Calculated properties

[r2SCAN+rVV10//rev-vdW-DF2] conversion of surface-bound Rh(N,N′-dimethylacetamidinato)(CO)2 into Rh(CH3NC(CH3)NCH2)(CO)2* and an adsorbed H atom on a (111) rhodium surface with 10.2 coadsorbed O atoms per nm², 1.57 nm² cell, Me-amd: N,N'-dimethylacetamidinate (remark: the same calculation in rev-vdW-DF2 missed its lab check on clean surfaces' barriers; the slab's lower magnetic state isn't used; it binds differently on the clean surface): transition-state destabilisation relative to the clean surface, both energies referenced to the gas (positive = less stable) = 1.93 eV